second transition state (TS2) on the pathway in which OH⁻ attacks In(OH)2(H2O)-AsH2 (a cluster representing InAs) in water and breaks its In–As bond, 4 further explicit waters, etchant at 1 mol/L, hydrolysis; at this point: H transfer; B3LYP-D4/C-PCM; In-As distance (bond to the leaving group): 4.072 Å; magnitude of the imaginary frequency: 1255 cm-1
first transition structure for solution-phase (water) oxidation of the In–As linkage of In(OH)2(H2O)–AsH2, a cluster model of InAs, by H2O2, 2 further explicit waters, etchant at 1 mol/L, multistep oxidation; at this point: In-O forms and H transfer; B3LYP-D4/C-PCM; In-As distance (bond to the leaving group): 2.580 Å; magnitude of the imaginary frequency: 671 cm-1; In-O distance (forming bond): 2.661 Å; angle between the forming bond and the bond to the leaving group: 107 degrees